compound, symmetry, case, theory, remark, result
rubidium dodecahydro-closo-dodecaborate, Fm-3, holes, HSE06 with spin–orbit coupling, "The holes are so heavy that they may hop rather than move in bands, which the calculation assumes", thermoelectric power (TEP) at 900 K with doping of 1e+18 per cubic centimetre 1005 μV/K; thermoelectric power (TEP) at 900 K with doping of 1e+19 per cubic centimetre 807 μV/K; thermoelectric power (TEP) at 900 K with doping of 1e+20 per cubic centimetre 608 μV/K; thermoelectric power (TEP) at 900 K with doping of 1e+21 per cubic centimetre 410 μV/K
Bi3AsTe6, R3m, holes, r2SCAN with spin–orbit coupling, "The undoped crystal's own electrons and holes change the coefficient by 10 μV/K or more up to 10¹⁹ per cm³ at 300 K, up to 10²⁰ at 600 K and up to 10²⁰ at 900 K, and the second set's often at heavier doping and lower temperature too. Those values, of which some even have their sign reversed, hang on the gap, and on giving electrons and holes the same relaxation time. r2SCAN usually makes a gap too narrow. HSE06 gives these bands a gap of 0.07 eV", thermoelectric power (TEP) at 900 K with doping of 1e+18 per cubic centimetre -9 μV/K; thermoelectric power (TEP) at 900 K with doping of 1e+19 per cubic centimetre 7 μV/K; thermoelectric power (TEP) at 900 K with doping of 1e+20 per cubic centimetre 122 μV/K; thermoelectric power (TEP) at 900 K with doping of 1e+21 per cubic centimetre 103 μV/K
Rb5InPb8, R-3m, holes, r2SCAN with spin–orbit coupling, "The undoped crystal's own electrons and holes change the coefficient by 10 μV/K or more up to 10¹⁹ per cm³ at 600 K and up to 10²⁰ at 900 K, and the second set's often at heavier doping and lower temperature too. Those values hang on the gap, and on giving electrons and holes the same relaxation time. r2SCAN usually makes a gap too narrow. HSE06 gives these bands a gap of 0.50 eV", thermoelectric power (TEP) at 900 K with doping of 1e+18 per cubic centimetre 14 μV/K
ZnS, P3m1, holes, r2SCAN with spin–orbit coupling, -, thermoelectric power (TEP) at 900 K with doping of 1e+18 per cubic centimetre 730 μV/K; thermoelectric power (TEP) at 900 K with doping of 1e+19 per cubic centimetre 532 μV/K; thermoelectric power (TEP) at 900 K with doping of 1e+20 per cubic centimetre 336 μV/K; thermoelectric power (TEP) at 900 K with doping of 1e+21 per cubic centimetre 154 μV/K
TaNiTe5, Cmcm, n-type conduction, HSE06 with spin–orbit coupling, -, thermoelectric power (TEP) at 900 K with doping of 1e+18 per cubic centimetre -5 μV/K; thermoelectric power (TEP) at 900 K with doping of 1e+19 per cubic centimetre -5 μV/K; thermoelectric power (TEP) at 900 K with doping of 1e+20 per cubic centimetre -5 μV/K; thermoelectric power (TEP) at 900 K with doping of 1e+21 per cubic centimetre -6 μV/K
D024 ZrPt3, P63/mmc, holes, r2SCAN with spin–orbit coupling, "The undoped crystal's own electrons and holes change the coefficient by 10 μV/K or more up to 10²⁰ per cm³ at 300 K, up to 10²¹ at 600 K and up to 10²¹ at 900 K, and the second set's often at heavier doping and lower temperature too. Those values, of which some even have their sign reversed, hang on the overlap, and on giving electrons and holes the same relaxation time", thermoelectric power (TEP) at 900 K with doping of 1e+18 per cubic centimetre 2 μV/K; thermoelectric power (TEP) at 900 K with doping of 1e+19 per cubic centimetre 2 μV/K
Ba5Hf4S13, I4/mmm, holes, r2SCAN with spin–orbit coupling, "The undoped crystal's own electrons and holes change the coefficient by 10 μV/K or more up to 10¹⁹ per cm³ at 900 K, and the second set's often at heavier doping and lower temperature too. Those values hang on the gap, and on giving electrons and holes the same relaxation time. r2SCAN usually makes a gap too narrow. HSE06 gives these bands a gap of 1.37 eV", thermoelectric power (TEP) at 900 K with doping of 1e+18 per cubic centimetre 3 μV/K
BaNbO3, P63/mmc, n-type conduction, r2SCAN with spin–orbit coupling, "The undoped crystal's own electrons and holes change the coefficient by 10 μV/K or more up to 10¹⁹ per cm³ at 300 K, up to 10²⁰ at 600 K and up to 10²¹ at 900 K, and the second set's often at heavier doping and lower temperature too. Those values, of which some even have their sign reversed, hang on the gap, and on giving electrons and holes the same relaxation time. r2SCAN usually makes a gap too narrow. HSE06 gives these bands a gap of 0.84 eV", thermoelectric power (TEP) at 900 K with doping of 1e+18 per cubic centimetre 32 μV/K; thermoelectric power (TEP) at 900 K with doping of 1e+19 per cubic centimetre 27 μV/K; thermoelectric power (TEP) at 900 K with doping of 1e+20 per cubic centimetre -30 μV/K
LaMgB3O7, Cmme, holes, HSE06 with spin–orbit coupling, -, thermoelectric power (TEP) at 900 K with doping of 1e+18 per cubic centimetre 887 μV/K; thermoelectric power (TEP) at 900 K with doping of 1e+19 per cubic centimetre 689 μV/K; thermoelectric power (TEP) at 900 K with doping of 1e+20 per cubic centimetre 490 μV/K; thermoelectric power (TEP) at 900 K with doping of 1e+21 per cubic centimetre 295 μV/K
Cs2Pd3S4, Fmmm, holes, HSE06 with spin–orbit coupling, -, thermoelectric power (TEP) at 900 K with doping of 1e+18 per cubic centimetre 767 μV/K; thermoelectric power (TEP) at 900 K with doping of 1e+19 per cubic centimetre 568 μV/K; thermoelectric power (TEP) at 900 K with doping of 1e+20 per cubic centimetre 370 μV/K; thermoelectric power (TEP) at 900 K with doping of 1e+21 per cubic centimetre 170 μV/K
CuAlSeS, I212121, holes, HSE06 with spin–orbit coupling, -, thermoelectric power (TEP) at 900 K with doping of 1e+18 per cubic centimetre 789 μV/K; thermoelectric power (TEP) at 900 K with doping of 1e+19 per cubic centimetre 590 μV/K; thermoelectric power (TEP) at 900 K with doping of 1e+20 per cubic centimetre 394 μV/K; thermoelectric power (TEP) at 900 K with doping of 1e+21 per cubic centimetre 211 μV/K
Sr4BiAsO, I4mm, electrons, HSE06 with spin–orbit coupling, -, thermoelectric power (TEP) at 900 K with doping of 1e+18 per cubic centimetre -520 μV/K; thermoelectric power (TEP) at 900 K with doping of 1e+19 per cubic centimetre -327 μV/K; thermoelectric power (TEP) at 900 K with doping of 1e+20 per cubic centimetre -164 μV/K
Ca3Ga5, Cmcm, n-type conduction, HSE06 with spin–orbit coupling, -, thermoelectric power (TEP) at 900 K with doping of 1e+20 per cubic centimetre 17 μV/K
lead(IV) oxide, C2/m, holes, HSE06 with spin–orbit coupling, -, thermoelectric power (TEP) at 900 K with doping of 1e+18 per cubic centimetre -337 μV/K; thermoelectric power (TEP) at 900 K with doping of 1e+19 per cubic centimetre 310 μV/K; thermoelectric power (TEP) at 900 K with doping of 1e+20 per cubic centimetre 453 μV/K; thermoelectric power (TEP) at 900 K with doping of 1e+21 per cubic centimetre 262 μV/K
Li2In2SiS6, Cc, n-type conduction, r2SCAN with spin–orbit coupling, -, thermoelectric power (TEP) at 900 K with doping of 1e+21 per cubic centimetre -44 μV/K
Ba5Bi2OSe, P4/mmm, n-type conduction, r2SCAN with spin–orbit coupling, "The undoped crystal's own electrons and holes change the coefficient by 10 μV/K or more up to 10¹⁸ per cm³ at 600 K and up to 10¹⁹ at 900 K, and the second set's often at heavier doping and lower temperature too. Those values, of which some even have their sign reversed, hang on the gap, and on giving electrons and holes the same relaxation time. r2SCAN usually makes a gap too narrow. HSE06 gives these bands a gap of 0.44 eV", thermoelectric power (TEP) at 900 K with doping of 1e+18 per cubic centimetre 25 μV/K
SrLa2F8, Cm, electrons, HSE06 with spin–orbit coupling, -, thermoelectric power (TEP) at 900 K with doping of 1e+18 per cubic centimetre -617 μV/K; thermoelectric power (TEP) at 900 K with doping of 1e+19 per cubic centimetre -419 μV/K; thermoelectric power (TEP) at 900 K with doping of 1e+20 per cubic centimetre -228 μV/K; thermoelectric power (TEP) at 900 K with doping of 1e+21 per cubic centimetre -75 μV/K
TiGeTe6, C2/m, n-type conduction, r2SCAN with spin–orbit coupling, "The undoped crystal's own electrons and holes change the coefficient by 10 μV/K or more up to 10¹⁹ per cm³ at 600 K and up to 10²⁰ at 900 K, and the second set's often at heavier doping and lower temperature too. Those values hang on the gap, and on giving electrons and holes the same relaxation time. r2SCAN usually makes a gap too narrow. HSE06 gives these bands a gap of 0.48 eV", thermoelectric power (TEP) at 900 K with doping of 1e+18 per cubic centimetre -19 μV/K
pyrochlore Pt2In2O7, -, n-type conduction, HSE06 with spin–orbit coupling, -, thermoelectric power (TEP) at 900 K with doping of 1e+21 per cubic centimetre -172 μV/K
Sb4S3, R-3m, holes, HSE06 with spin–orbit coupling, -, thermoelectric power (TEP) at 900 K with doping of 1e+21 per cubic centimetre -8 μV/K
Bi3AsSe3, P21/m, holes, HSE06 with spin–orbit coupling, -, thermoelectric power (TEP) at 900 K with doping of 1e+18 per cubic centimetre -41 μV/K; thermoelectric power (TEP) at 900 K with doping of 1e+19 per cubic centimetre -12 μV/K
CaAu2O4, I41/a, holes, HSE06 with spin–orbit coupling, -, thermoelectric power (TEP) at 900 K with doping of 1e+18 per cubic centimetre 831 μV/K; thermoelectric power (TEP) at 900 K with doping of 1e+19 per cubic centimetre 632 μV/K; thermoelectric power (TEP) at 900 K with doping of 1e+20 per cubic centimetre 435 μV/K; thermoelectric power (TEP) at 900 K with doping of 1e+21 per cubic centimetre 245 μV/K
Bi3ScSe6, P21/m, holes, r2SCAN with spin–orbit coupling, "The undoped crystal's own electrons and holes change the coefficient by 10 μV/K or more up to 10¹⁹ per cm³ at 600 K and up to 10²⁰ at 900 K, and the second set's often at heavier doping and lower temperature too. Those values, of which some even have their sign reversed, hang on the gap, and on giving electrons and holes the same relaxation time. r2SCAN usually makes a gap too narrow. HSE06 gives these bands a gap of 0.56 eV", thermoelectric power (TEP) at 900 K with doping of 1e+19 per cubic centimetre 1 μV/K
Bi3SbTe6, R-3m, n-type conduction, r2SCAN with spin–orbit coupling, "The undoped crystal's own electrons and holes change the coefficient by 10 μV/K or more up to 10¹⁹ per cm³ at 300 K, up to 10¹⁹ at 600 K and up to 10²⁰ at 900 K, and the second set's often at heavier doping and lower temperature too. Those values, of which some even have their sign reversed, hang on the gap, and on giving electrons and holes the same relaxation time. r2SCAN usually makes a gap too narrow. HSE06 gives these bands a gap of 0.12 eV", thermoelectric power (TEP) at 900 K with doping of 1e+18 per cubic centimetre 10 μV/K; thermoelectric power (TEP) at 900 K with doping of 1e+19 per cubic centimetre -8 μV/K